DFT results

Calculations on an O atom (bonded to C, and to Si of the surface) of intact adsorbed CF3COOH on dried a-SiO2 with strained, exposed Si atoms and 1.4 free OH groups per nm² (coverage 0.69 per nm²) with r2SCAN+rVV10 (remark: one small patch, and a learned potential made the glass; the surface is metastable, as it has a lower form; at best metastable, as a reacted form is lower) yield an O–C bond length of 1.24 Å, an O–Si bond length to the surface of 1.88 Å and a height above the topmost non-hydrogen atom of the adsorbate-free surface of 0.1 Å.